Computed values

We ran BLYP on Br2 Zr1 (space group Fm-3m, #225) and found that its density of states N(E) averaged over approximately EF ± 0.2 eV is 2.029 states/eV per atom, its mean Fermi velocity ⟨vF⟩ is 1.614 10⁵ m/s, its intraband plasma frequency ωp (isotropic average) is 2.692 eV and its orientation-averaged ρλ product is 12.31 10⁻¹⁶ Ω m².
When Fe1 Ni1 (space group Pm-3m, #221) is calculated with PW91, the density of states N(E) averaged over approximately EF ± 0.2 eV is 1.533 states/eV per atom, the mean Fermi velocity ⟨vF⟩ is 2.741 10⁵ m/s, the spin polarization ratio near the Fermi energy is -77.66 % and the highest spin moment of any atom is 2.767 μ_B. In experiments on Fe0.5Ni0.5 (alloy, Fm-3m), the ordered moment is 2.54 μB (single crystal, for Fe, 300 K, disordered, neutron scattering).
We ran PBEsol on Mo1 P3 Ta1 W1 (space group Amm2, #38) (ε = +2.4% along [100], all other strain components zero) and found that its density of states N(E) averaged over approximately EF ± 0.2 eV is 0.441 states/eV per atom, its E(ε) − E(0) is 12.30 meV per atom and its σ_uniaxial (tensile > 0) is 10.88 GPa.
We ran rev-vdW-DF2 on ReSSe (space group P-3m1) (+2% biaxial strain in the (0001) plane, other dimensions held) and found that its density of states N(E) averaged over approximately EF ± 0.2 eV is 0.696 states/eV per atom.
When fcc Cu is calculated with PBE, the density of states N(E) averaged over approximately EF ± 0.2 eV is 0.304 states/eV per atom and the mean Fermi velocity ⟨vF⟩ is 10.89 10⁵ m/s.
When LuPt2Si2 (space group I4/mmm) is calculated with WC, the density of states N(E) averaged over approximately EF ± 0.2 eV is 0.569 states/eV per atom.
We ran PBEsol+D3 on Al1 Cu6 Sn1 (space group Pmm2, #25) and found that its density of states N(E) averaged over approximately EF ± 0.2 eV is 0.278 states/eV per atom.
We ran LDA on InGaSe2Te (space group R3m) and found that its density of states N(E) averaged over approximately EF ± 0.2 eV is 0.295 states/eV per atom.
When a freestanding sheet of As1 Nb1 Te4 is calculated with r2SCAN, the density of states N(E) averaged over approximately EF ± 0.2 eV is 0.402 states/eV per atom.
When In1 Pd1 (space group Pm-3m, #221) (+3% (001) biaxial strain) is calculated with WC, the density of states N(E) averaged over approximately EF ± 0.2 eV is 0.370 states/eV per atom, the E(ε) − E(0) is 9.022 meV per atom and the mean biaxial stress (tension positive) is 2.713 GPa.
We ran PBEsol on Cu1 In1 (space group P-3m1, #164) and found that its density of states N(E) averaged over approximately EF ± 0.2 eV is 0.356 states/eV per atom.
We ran PBE+D3(BJ) on HfZrSe2Te2 (space group Pm) (-1.6% uniaxial strain along [001]) and found that its density of states N(E) averaged over approximately EF ± 0.2 eV is 0.221 states/eV per atom, its E(ε) − E(0) is 1.940 meV per atom and its σ_uniaxial (tensile > 0) is -1.393 GPa.
We ran LDA on ordered PtSe1.5Te0.5 (space group P3m1, #156) and found that its density of states N(E) averaged over approximately EF ± 0.2 eV is 0.523 states/eV per atom.
When Pd1 Te2 (space group P-3m1, #164) (-1% (0001) biaxial strain) is calculated with PBE, the density of states N(E) averaged over approximately EF ± 0.2 eV is 0.503 states/eV per atom, the E(ε) − E(0) is 1.723 meV per atom and the mean biaxial stress (tension positive) is -1.095 GPa.
We ran LDA on Mo1 S2 Ta1 Te2 (space group P3m1, #156) and found that its density of states N(E) averaged over approximately EF ± 0.2 eV is 0.603 states/eV per atom.
When Re1 S1 Te1 (space group P-6m2, #187) is calculated with r2SCAN, the density of states N(E) averaged over approximately EF ± 0.2 eV is 0.818 states/eV per atom.
We ran r2SCAN on La1 Pt4 Si4 Y1 (space group Cmmm, #65) and found that its density of states N(E) averaged over approximately EF ± 0.2 eV is 0.338 states/eV per atom.
When Cu1 In1 O2 (space group P3m1, #156) is calculated with PBEsol+U, the density of states N(E) averaged over approximately EF ± 0.2 eV is 0.370 states/eV per atom and the mean Fermi velocity ⟨vF⟩ is 1.918 10⁵ m/s.
We ran TPSS on Ge2SbGaTe5 (space group P3m1) (+2% biaxial strain in the (0001) plane, other dimensions held) (remark: doubtful) and found that its density of states N(E) averaged over approximately EF ± 0.2 eV is 0.246 states/eV per atom.
When Cu1 Zr3 (space group Pm-3m, #221) is calculated with PW91, the density of states N(E) averaged over approximately EF ± 0.2 eV is 1.255 states/eV per atom and the mean Fermi velocity ⟨vF⟩ is 2.880 10⁵ m/s.
When Ru3Pt2 (space group P-3m1) is calculated with PBE, the density of states N(E) averaged over approximately EF ± 0.2 eV is 1.405 states/eV per atom.
When Re2SSe3 (space group P3m1) (on the lattice of W2SSe3) is calculated with r2SCAN+rVV10, the density of states N(E) averaged over approximately EF ± 0.2 eV is 0.813 states/eV per atom.
When As1 Ru2 Si1 (space group Fm-3m, #225) is calculated with rev-vdW-DF2 (remark: doubtful), the density of states N(E) averaged over approximately EF ± 0.2 eV is 0.574 states/eV per atom and the mean Fermi velocity ⟨vF⟩ is 5.022 10⁵ m/s.
We ran LDA (VWN) on Cr1 Mo1 N2 (space group Pmm2, #25) and found that its density of states N(E) averaged over approximately EF ± 0.2 eV is 0.610 states/eV per atom and its mean Fermi velocity ⟨vF⟩ is 3.594 10⁵ m/s.
We ran SCAN on Si4 Ta1 Zr1 (space group F222, #22) and found that its density of states N(E) averaged over approximately EF ± 0.2 eV is 0.200 states/eV per atom.
When C1 N1 Ta1 W1 (space group Pmm2, #25) is calculated with r2SCAN, the density of states N(E) averaged over approximately EF ± 0.2 eV is 0.082 states/eV per atom.
When ordered Hf0.5Zr0.5N (space group P4/mmm, #123) (lattice parameters set to HfTiN2 values) is calculated with WC, the density of states N(E) averaged over approximately EF ± 0.2 eV is 0.269 states/eV per atom and the mean Fermi velocity ⟨vF⟩ is 11.30 10⁵ m/s.
When ordered NiGe0.5Si0.5 (space group P2_1, #4) (-0.8% (001) biaxial strain) is calculated with PBE, the density of states N(E) averaged over approximately EF ± 0.2 eV is 0.370 states/eV per atom.
When delta1-MoN is calculated with PBEsol, the density of states N(E) averaged over approximately EF ± 0.2 eV is 0.533 states/eV per atom, the mean Fermi velocity ⟨vF⟩ is 6.388 10⁵ m/s and the ΔE (vs. P63mc phase) is 99.50 meV per atom.
We ran PBE on C5 Hf1 Nb4 (space group R-3m, #166) (-1.2% (0001) biaxial strain) (remark: doubtful) and found that its density of states N(E) averaged over approximately EF ± 0.2 eV is 0.276 states/eV per atom.
When In2AlNAs2 (space group P3m1) is calculated with WC, the density of states N(E) averaged over approximately EF ± 0.2 eV is 0.120 states/eV per atom.
When FeCoPtNi (space group Pmmm) (+2.4% biaxial strain in the (010) plane, other dimensions held) is calculated with LDA, the density of states N(E) averaged over approximately EF ± 0.2 eV is 0.811 states/eV per atom, the mean Fermi velocity ⟨vF⟩ is 3.406 10⁵ m/s, the spin polarization ratio near the Fermi energy is -45.08 % and the highest spin moment of any atom is 2.860 μ_B.